DFT results

NiO4Pt (space group P-3m1, #164), -1% uniaxial deformation along [0001] by r2SCAN+rVV10 -> V/N 10.5 A^3/atom
CGaTa2 MAX phase (space group P63/mmc, #194), under 16 GPa by GGA-PBEsol -> V/N 13.1 A^3/atom
O6Se2Zr (space group P-3m1, #164), ε_biax = -1.5% in the (0001) plane by r2SCAN+D3(BJ) -> lattice parameter a 5.477 Å, lattice parameter c 5.410 Å, density ρ 4.078 g/cc, mean nearest-neighbor separation 1.726 Å, d_min(O–first shell) 1.685 Å, longest O–X distance (X = first-shell neighbor) 1.685 Å [observed: unstrained O6Se2Zr (phase not stated): density 4.3 g/cm³]
BaHfPd2Sb2 (space group P-3m1, #164) by MS-PBEl -> V/N 24.5 A^3/atom
CdCl12Cs4Sc2 (space group R-3m, #166), shear strain of +2.25% between the [11-20] and [1-100] directions by GGA-PBEsol (remark: doubtful) -> average electron effective mass 1.86 mₑ
TaMo3 (space group Immm) by r²SCAN -> V/N 16.2 A^3/atom
ilmenite-type CaO3Sn, ε_biax = -1.5% in the (0001) plane by rigid-ion Morse (force field) -> strain-induced change in total energy 5.223 meV/atom, average in-plane stress (tensile positive) -4.227 GPa
Hf2Pt3S5Se5 (space group P3m1, #156) by HSE06+D3(BJ) -> calculated minimum direct band gap 1.208 eV
AgAuIn4Zr2 (space group Amm2, #38) by MACE-MPA-0 (machine-learned potential) -> V/N 21.2 A^3/atom
P6Sr (space group Fddd, #70), under 4 GPa by SOGGA -> V/N 17.9 A^3/atom
CdGeCl4 (space group C2/m) by rev-vdW-DF2 -> density ρ 3.581 g/cc, mean nearest-neighbor separation 2.666 Å, lattice parameter a 13.42 Å, b-axis lattice constant 3.871 Å, lattice parameter c 6.745 Å, β angle of the conventional unit cell 120.1 °
Ge6Se5Te (space group C2/m, #12) by GGA-PBEsol -> V/N 22.2 A^3/atom
Ti3TaCd2C2 (space group P3m1), on the lattice of Ti3TaIn2C2 by GGA-PBEsol -> DOS within ~0.2 eV of EF 0.625 states/eV per atom, Voigt–Reuss–Hill shear modulus 76.81 GPa, VRH-averaged elastic modulus E 193.0 GPa, elastic modulus C11 261.1 GPa, elastic modulus C12 60.09 GPa, elastic modulus C13 78.24 GPa
Mg2AuInS4 (space group I-42m), +1% biaxial strain in the (001) plane by GGA-PBEsol -> average electron effective mass 0.16 mₑ
CuGa2Zn (space group Cmcm, #63), under biaxial strain of -3% in the (010) plane, other dimensions fixed by r²SCAN -> mean nearest-neighbor separation 2.453 Å, d_min(Cu–first shell) 2.453 Å, longest Cu–X distance (X = first-shell neighbor) 2.623 Å
AlRu12Si3 (space group P4/mmm, #123), constrained to the Ni12AlSi3 lattice by GGA-PBEsol -> bulk modulus B0 730 GPa
Fe (space group Fm-3m, #225) by GGA-PBEsol (remark: doubtful) -> bulk modulus B0 300 GPa [observed: Fe (Im-3m): bulk modulus 160 GPa (approximate value)]
NbNi12Sb2Zr (space group I4/mmm, #139) by GGA-PBEsol -> lowest ω_opt(Γ) (< 0 if imaginary) 111.0 1/cm
Mg4Nb2S9 (space group P63/m, #176) by LAK -> calculated minimum direct band gap 2.101 eV
RbKSrCr2O8 (space group R3m), +1.5% biaxial strain in the (0001) plane by GGA-PBEsol -> V/N 15.6 A^3/atom
C12H18Cd2Cl4N6S2 (space group P-1, #2) by OFR2 -> calculated minimum direct band gap 3.277 eV
Cu4Sb5Y2 (space group I4/mmm, #139) by PET-OMAD-S (machine-learned potential) (remark: without LO-TO splitting) -> highest-frequency Γ mode without LO–TO splitting 198 1/cm
MnNbZn6 (space group P4/mmm, #123) by r2SCAN+rVV10 -> formation energy from the elements -0.14 eV per atom
AuPt2Sr6 (space group P-31m, #162) by PET-MAD-S 1.6 (machine-learned potential) -> lowest ω_opt(Γ) (< 0 if imaginary) 46.92 1/cm
CrSe4Zr (space group P2/m, #10) by DFT-LDA -> DOS within ~0.2 eV of EF 0.446 states/eV per atom, spin polarization near EF 63.54 %, largest local magnetic moment (spin contribution) 2.388 μ_B
CO2-I, +1.5% uniaxial deformation along [110] by r2SCAN+D3(BJ) (remark: doubtful) -> harmonic mean of the directional hole effective masses 4.260 mₑ
F6KU (space group R-3, #148) by GGA-PBEsol -> Voigt–Reuss–Hill shear modulus 5.83 GPa, VRH-averaged elastic modulus E 14.99 GPa, elastic modulus C11 27.49 GPa, elastic modulus C12 12.99 GPa, elastic modulus C13 3.25 GPa, elastic modulus C33 17.13 GPa
CsOsF6 (space group R-3m), +1% uniaxial strain along [1-100] by r²SCAN -> V/N 18.5 A^3/atom
F6Se (space group Im-3m, #229), under 6 GPa by DD-r2SCANH -> calculated band gap Eg 11.16 eV
Co5Ag3 (space group Pmm2) by MACE-MPA-0 (machine-learned potential) -> formation energy from the elements 0.39 eV per atom
CdCl6Si (space group R-3, #148) by PET-MAD-S 1.6 (machine-learned potential) (remark: without LO-TO splitting) -> highest-frequency Γ mode without LO–TO splitting 369 1/cm
As4CdGa2Pb (space group I-42m, #121) by r²SCAN -> formation energy from the elements -0.23 eV per atom